Computed values

- Ti3Pd4P4 in Pm: r2SCAN incompressibility 156 GPa
- Fe4HfSc in F-43m: r2SCAN incompressibility 138 GPa